Calculated properties

* amorphous SiO2 surface with an OH density of 4.1 nm⁻², reaction O-H* + Mo(C6H6)2 → O-Mo(C6H6)(C6H6·H)* at a full inhibitor layer of acetic acid (bound by AcOH + OH* → C2H3O2* + H2O; 3.4 per nm²), less one molecule per cell,, lateral cell area 1.45 nm², under 10 Pa of gas: transition-state theory on r2SCAN+rVV10 (remark: not checked against measurements; an unconfirmed saddle; one patch of a glass that a learned potential made; the slab has a lower form; with estimated vibrations) base-10 logarithm of the Arrhenius A factor for reaction from the adsorbed precursor state in s⁻¹ at 250 °C 12.0, base-10 logarithm of the unimolecular rate constant from the adsorbed state in s⁻¹ at 250 °C -3.7
* bare W(110), reaction Ta(NtBu)(NMe2)3 → Ta(NtBu)(NMe2)2* + NMe2* (Ta(NtBu)(NMe2)3 = (tert-butylimido)tris(dimethylamido)tantalum) at a full inhibitor layer of butanethiol (bound by BuSH → C4H9* + S* + ½ H2; 2.7 per nm²), 1.48 nm² cell, gas at 10 Pa: transition-state theory on r2SCAN+rVV10 (remark: not checked against measurements; the inhibitors move aside, over an unknown barrier; with estimated vibrations) base-10 logarithm of the Arrhenius A factor for reaction from the adsorbed precursor state in s⁻¹ at 250 °C 9.1, base-10 logarithm of the unimolecular rate constant from the adsorbed state in s⁻¹ at 250 °C -0.8
* pristine Ru(0001), reaction Ru(tmm)(CO)3 → C7H5O3Ru* + H* (by C-H scission; Ru(tmm)(CO)3 = tricarbonyl(trimethylenemethane)ruthenium) at a full inhibitor layer of benzenethiol (bound by PhSH → C6H5* + S* + ½ H2; 1.9 per nm²), lateral cell area 1.57 nm², under 10 Pa of gas: transition-state theory on r2SCAN+rVV10 (remark: not checked against measurements; the inhibitors move aside, over an unknown barrier; with estimated vibrations) base-10 logarithm of the Arrhenius A factor for reaction from the adsorbed precursor state in s⁻¹ at 250 °C 12.5, base-10 logarithm of the unimolecular rate constant from the adsorbed state in s⁻¹ at 250 °C -2.3